Q: What does r²SCAN give for CsLaCdCl₆ (P312)?
A: The average electron effective mass is 0.89 m_0.

Task: estimate the LDA result for BaZn₂O₃ (Immm).
Answer: theoretical lowest direct bandgap 2.261 eV

Q: What does MACE-MPA-0 (machine-learned potential) give for Ce₂CoNiN (P4/mmm)?
A: The GH is 23.30 GPa, the VRH Young's modulus is 65.07 GPa, the elastic modulus C11 is 152.4 GPa, the elastic modulus C12 is 76.69 GPa, the elastic modulus C13 is 66.49 GPa and the elastic modulus C33 is 225.3 GPa.

Task: estimate the rSCAN result for PdSe2Br6 (P-1) (remark: doubtful: it includes the strain energy of another functional's geometry).
Answer: formation energy per atom -0.37 eV atom⁻¹

Q: What does LDA give for Ga₄Al₃Sb₂As₅ (Imm2)?
A: The average electron effective mass is 0.04 m_0.

Q: What does PBEsol+SOC give for MnCo₂Pb (Fm3̄m)?
A: The net spin moment is 1.27 μB per atom.

Q: What does SCAN give for TiNi₃Ge₂ (P6₃/mmc)?
A: The DOS within ~0.4 eV of EF is 0.668 states/eV per atom.

Task: estimate the PBEsol result for Sc₂MnIr₃ (P3̄m1).
Answer: volume 15.3 A^3/atom

Task: estimate the r²SCAN result for Cu₃AsS₂Se₂ (Fmm2).
Answer: lattice parameter along the a axis 7.584 Å, lattice parameter b 7.702 Å, length of lattice vector c 10.79 Å, volumetric mass density 5.138 g/cc, mean distance to the closest neighbouring atom 2.303 Å and minimum first-shell distance around Se 2.399 Å

Q: What does HSE06 give for LuNb₂Al₄ (I4/mmm) (+3% (001) biaxial strain)?
A: The theoretical band gap is 0.00 eV.

Task: estimate the HSE06 result for Pb₉Sb₈S₂₁ (C2/c) (+3.38% [100]/[010] shear strain).
Answer: theoretical band gap 2.16 eV
Experiment gives unstrained Pb9Sb8S21 (semseyite, C2/c) a band gap of 1.5 eV.

Task: estimate the PBEsol result for ZnAs₂ (P3̄m1).
Answer: DOS within ~0.2 eV of EF 0.347 states/eV per atom and average band velocity magnitude at EF 9.423 10⁵ m/s